We ran LMBJ on monoclinic ordered Mg0.5Hg0.5Te0.75Se0.25 (#6) and found that its reciprocal of the direction-averaged inverse hole effective mass is 0.483 m0.
We ran PET-OMat-S (machine-learned potential) on substitutional copper on the palladium site in tetragonal PdTeI (#131) (1 in every 8 substituted) and found that its substitution energy is 0.89 eV.
When monoclinic SnGe2SSe5 (#8) is calculated with PET-MAD-S 1.6+D3(BJ) (machine-learned potential), the bulk modulus K is 41 GPa.
When hexagonal PtAu (#194) is calculated with HSE06 hybrid DFT, the D(E) averaged from about 0.4 eV below to about 0.4 eV above E_F is 0.430 states/eV per atom.
When substitutional antimony on the phosphorus site (site 6 of 7) in rhombohedral ordered In0.625Al0.375P0.875As0.125 (#160) (1 in every 28 substituted) is calculated with MS-PBEl, the theoretical largest E_g near the Fermi energy is 0.852 eV and the theoretical electronic gap between occupied and empty levels is 0.852 eV.
When the (101) face of tetragonal TaSn2 (#140) (10.8 Å slab) is calculated with GGA-PBEsol, the electron work function is 4.36 eV.
We ran HISS on rhombohedral In3Te2 (#166) and found that its theoretical band gap is 0.00 eV.
We ran HSEsol on the (010) surface of La2Ni2Ga (C2/c) (8.2 Å film) (remark: doubtful: it includes the strain energy of another functional's geometry) and found that its surface formation energy is 1.22 J/m².
We ran GGA-PBEsol on the (100) face of orthorhombic In3PAs2 (#44) (8.5 Å slab) and found that its valence band maximum below the vacuum level is 5.02 eV.
When the (110) surface of GeSi3 (I-42d) (15.5 Å film, hydrogen-capped) is calculated with DFT-LDA, the conduction band minimum below the vacuum level is 3.87 eV.
We ran MACE-MPA-0 (machine-learned potential) on neutral nitrogen in an interstitial position in monoclinic HfTa5W6 (#12) (pure-element reservoirs, 24-atom supercell) and found that its defect formation enthalpy ΔH_f is -1.85 eV.
When a neutral vacancy on the oxygen sublattice (next to 1 Cu) in orthorhombic YCuO3 (#62) (cell size N_atoms = 40) is calculated with r2SCAN meta-GGA, the maximum change in position of a host atom is 0.233 Å.